{"formula": "AlF2 on Ru(0001)", "xc": "RPBE//rev-vdW-DF2", "remark": "the same calculation in rev-vdW-DF2 missed its lab check", "formation energy, ΔE_form, using solid Al, HF gas and H2 gas as references [eV]": -3.38}